According to DFT (PBEsol), V_{Ta}^0 in ordered Ta0.5Nb0.5C in P-6m2, hexagonal (36-atom supercell) has a D(E) averaged from about 0.4 eV below to about 0.4 eV above EF of 0.592 states/eV per atom.

At the DFT (PBE) level, a free-standing 2D crystal of HfTaS2TeSe (remark: doubtful) shows a D(E) averaged from about 0.4 eV below to about 0.4 eV above EF of 0.393 states/eV per atom.

At the DFT (PBE) level, V_{Ir}^0 in WIrO4 in I4_1md, tetragonal (24-atom supercell) shows a D(E) averaged from about 0.4 eV below to about 0.4 eV above EF of 0.265 states/eV per atom.

At the SCAN level, famatinite Cu3SbS4 in I-42m shows a D(E) averaged from about 0.4 eV below to about 0.4 eV above EF of 0.258 states/eV per atom.

At the r2SCAN meta-GGA level, V_{C}^0 (site 2 of 2) in CSi2 in P3m1, trigonal (24-atom supercell) shows a D(E) averaged from about 0.4 eV below to about 0.4 eV above EF of 0.269 states/eV per atom.

At the revPBE level, Nb_{i}^0 in NbSi2C3 in P3m1, trigonal (24-atom supercell) shows a D(E) averaged from about 0.4 eV below to about 0.4 eV above EF of 0.254 states/eV per atom.

According to AM05, W2MoSi6 in Immm, orthorhombic has a D(E) averaged from about 0.4 eV below to about 0.4 eV above EF of 0.132 states/eV per atom.

At the DFT (PBE) level, ZrTi2N3 in P-3m1 shows a D(E) averaged from about 0.4 eV below to about 0.4 eV above EF of 0.392 states/eV per atom.

According to DFT (PBE), Ni_{Co} (14-fold site) in Fe3Co2Pt in P2/m, monoclinic (doped with 8.33% nickel) (remark: doubtful: the cells may differ in a second way, such as a distortion that only some of them made, so their differences needn't come from the stated change) has a D(E) averaged from about 0.4 eV below to about 0.4 eV above EF of 0.793 states/eV per atom, a near-EF spin polarization of -55.13 %, a net μ_spin per cell of 72.17 Bohr magnetons and a largest on-site spin moment of 2.900 Bohr magnetons.

According to DFT (PBEsol), Fe_{Co} (site 3 of 3) in TaWCo4 in P-6m2, hexagonal (doped with 12.5% iron) has a D(E) averaged from about 0.4 eV below to about 0.4 eV above EF of 1.368 states/eV per atom, a near-EF spin polarization of 0.60 %, a net μ_spin per cell of 1.692 Bohr magnetons and a largest on-site spin moment of 1.138 Bohr magnetons.

At the DFT-LDA level, Mg substituting for Li (next to 8 Li) in Li3Au in Fm-3m (1 in 24) shows a D(E) averaged from about 0.4 eV below to about 0.4 eV above EF of 0.346 states/eV per atom.

According to DFT (PBE), Mn_{Ni} in NiSi2 (nickel disilicide) in Fm-3m, cubic (sublattice concentration 1/8) has a D(E) averaged from about 0.4 eV below to about 0.4 eV above EF of 0.259 states/eV per atom.

At the DFT (PBE) level, a neutral Te vacancy (site 2 of 2) in In4Te3 in R-3m (28-atom cell) shows a D(E) averaged from about 0.4 eV below to about 0.4 eV above EF of 0.392 states/eV per atom.

According to DFT (PBEsol), B2 ruthenium aluminide has a D(E) averaged from about 0.4 eV below to about 0.4 eV above EF of 0.760 states/eV per atom.

At the DFT (PBE) level, TaWN2 in Pmm2, orthorhombic shows a D(E) averaged from about 0.4 eV below to about 0.4 eV above EF of 0.388 states/eV per atom.

At the PBE+D3(BJ) level, Bi_{S} in NbMoSe2S2 in P-6m2, hexagonal (doped with 5.56% bismuth) shows a D(E) averaged from about 0.4 eV below to about 0.4 eV above EF of 0.420 states/eV per atom.